- oxygen vacancy near the a-Al2O3/β-Ga2O3(-201) interface, 1.9 Å from interface 2 in a-Al2O3, coordinated by 3 Al: TASK (remark: one site in one model; shallow levels aren't counted; a lower structure may be missing) stable charge across the gap of β-Ga2O3 2 e